{"formula": "Mg3Au5", "sg": "P4/mmm", "xc": "r2SCAN", "Fermi-level DOS including spin-orbit effects [per eV per atom]": 0.28}
{"formula": "LaZrPt", "sg": "P4/nmm", "xc": "r2SCAN", "Fermi-level DOS including spin-orbit effects [per eV per atom]": 0.81, "cohesive energy Ec including the spin-orbit interaction [eV atom⁻¹]": 5.77}
{"formula": "Sc3GeTe2", "sg": "Fddd", "xc": "r2SCAN", "Fermi-level DOS including spin-orbit effects [per eV per atom]": 0.43}
{"formula": "ScMg2Sn", "sg": "P4/mmm", "xc": "r2SCAN", "Fermi-level DOS including spin-orbit effects [per eV per atom]": 0.35}
{"formula": "YSn2", "sg": "Cmmm", "xc": "r2SCAN", "Fermi-level DOS including spin-orbit effects [per eV per atom]": 0.37}
{"formula": "Y3PtIn3Ge2", "sg": "P-62m", "xc": "r2SCAN", "Fermi-level DOS including spin-orbit effects [per eV per atom]": 0.45}
{"formula": "La7Ag2Te2", "sg": "Imm2", "xc": "r2SCAN", "Fermi-level DOS including spin-orbit effects [per eV per atom]": 0.74}
{"formula": "ScMgCuAu", "sg": "F-43m", "xc": "r2SCAN", "Fermi-level DOS including spin-orbit effects [per eV per atom]": 0.52}
{"formula": "La5Sn4", "sg": "C2/m", "xc": "r2SCAN", "Fermi-level DOS including spin-orbit effects [per eV per atom]": 0.59}
{"formula": "SrMnAuP", "sg": "P4/nmm", "xc": "r2SCAN", "Fermi-level DOS including spin-orbit effects [per eV per atom]": 0.38}
{"formula": "Sc2IrGa3", "sg": "P63/mmc", "xc": "r2SCAN", "Fermi-level DOS including spin-orbit effects [per eV per atom]": 0.19}
{"formula": "K3NiOs2O9", "sg": "P-3m1", "xc": "r2SCAN+U", "Fermi-level DOS including spin-orbit effects [per eV per atom]": 0.30}
{"formula": "Th7Co3", "sg": "P63mc", "xc": "r2SCAN", "Fermi-level DOS including spin-orbit effects [per eV per atom]": 1.11}
{"formula": "CaMg5Pt2", "sg": "Immm", "xc": "r2SCAN", "Fermi-level DOS including spin-orbit effects [per eV per atom]": 0.47, "cohesive energy Ec including the spin-orbit interaction [eV atom⁻¹]": 3.20}
{"formula": "Pd3Ag4Au4", "sg": "Immm", "xc": "r2SCAN", "Fermi-level DOS including spin-orbit effects [per eV per atom]": 0.29}
{"formula": "La2AgAuGe2", "sg": "P-6m2", "xc": "r2SCAN", "Fermi-level DOS including spin-orbit effects [per eV per atom]": 0.18}